InFe2Ti2 (space group P4/mbm) by PBEsol → formation energy -0.17 eV per atom
Al4Nb2Lu (space group I4/mmm) by PBEsol → formation energy -0.40 eV per atom
CdPb6Te7 (space group I4/mmm) by r²SCAN+rVV10 (remark: doubtful: it includes the strain energy of another functional's geometry) → formation energy -0.47 eV per atom
MnRuIrMgC (space group Pmmm) by PBEsol+SOC (remark: not the ground state) → theoretical band gap 0.00 eV
LaIn2BiSe4 (space group P2/m), +2.4% biaxial strain in the (010) plane, other dimensions held by MACE-MPA-0 (machine-learned potential) → energy relative to the unstrained cell 8.021 meV/atom, mean in-plane stress, positive in tension 1.611 GPa
B8 BeSe by HSE06 → volume 14.6 Å³ per atom
Bi2Ga2Au5Cu (space group P3m1) by LDA → density of states within about 0.2 eV of the Fermi level 0.349 states/eV per atom
Mg2SnSiN4 (space group I-42m) by optB88-vdW → mean electron effective mass 0.25 electron masses
C18H10Cl2 (space group P-1), at p = 3 GPa by HISS → theoretical band gap 1.68 eV
Al5CuPtAg (space group P4mm), uniaxial strain ε = +0.75% along [001] by PBEsol → volume 15.0 Å³ per atom
Sn2Ge3Se2Te3 (space group Imm2) by PBEsol → volume 26.5 Å³ per atom
Co3Sc4 (space group R-3m) by PBEsol → density of states within about 0.2 eV of the Fermi level 0.584 states/eV per atom, shear modulus (Hill average) 40.26 GPa, Young's modulus (Hill average) 106.9 GPa, elastic constant C11 158.0 GPa, elastic constant C12 73.08 GPa, elastic constant C13 84.56 GPa